Compound	Symmetry	Case	Theory	Remark	Result
La₃IrNi₂Sn₃	#189	(10-10) surface plane, 19.2 Å film	HSE06 hybrid DFT	-	workfunction 2.63 eV
Cu5Ge	Cmmm	(100) surface, 3.6 Å film	HISS	-	computed E_gap 0.00 eV
AuCu3-type UPb₃	#221	(111) surface plane, 10.9 Å film	optPBE-vdW	not the ground state; doubtful: the cell isn't fully relaxed	γ_surf 0.65 J/m²
CsCaHClF	#47	-	r2SCAN meta-GGA	-	Hill-averaged shear modulus GH 19.15 GPa; VRH Young's modulus 47.85 GPa; Poisson's ratio νH in the Hill approximation 0.249; speed of sound (longitudinal, polycrystalline) 4.264 km/s; shear sound speed (polycrystalline) 2.465 km/s; Debye temperature from elastic wave velocities 282.1 K
PdCuGa	-	thin film exposing the (100) face, about 8 Å thick, with Pt for the outermost Cu	r2SCAN meta-GGA	doubtful	electronic density of states near the Fermi level (within about 0.2 eV) 0.366 states/eV per atom
copper(II) metasilicate	#51	aluminum-on-silicon substitution, 8.33% Al	PBEsol+DMFT	not the ground state	largest screened d-shell local moment in the paramagnetic phase 0.849 μ_B; instantaneous d-shell moment (maximum over sites) 0.934 μ_B
BaSiTe₃	#2	(100) surface plane, 11.3 Å film	DFT (PBEsol)	-	γ_surf 0.13 J/m²
NbV4Pt5	P4/mmm	Au substituting for Pt (site 3 of 3), 10% Au	r²SCAN+SOC	-	electronic density of states near the Fermi level (within about 0.4 eV) 0.774 states/eV per atom
PuOs₂Si₂	#139	-	rMS-RPBEl	doubtful: it includes the strain energy of another functional's geometry	formation energy -0.54 eV atom⁻¹
VPd3	P63/mmc	-	DFT (PBEsol)	-	lowest q = 0 optical phonon frequency ν_opt (minus sign if imaginary) 68.91 cm-1
Li2Ba2ZrS5	C2/m	(010) surface, 8.0 Å film	HISS+SOC	doubtful: it includes the strain energy of another functional's geometry	γ_surf 0.57 J/m²
MnZnSnSe₄	#74	neutral selenium interstitial, 28-atom cell	HISS	-	total magnetization of the cell 19.75 μ_B; maximum local spin moment 4.586 μ_B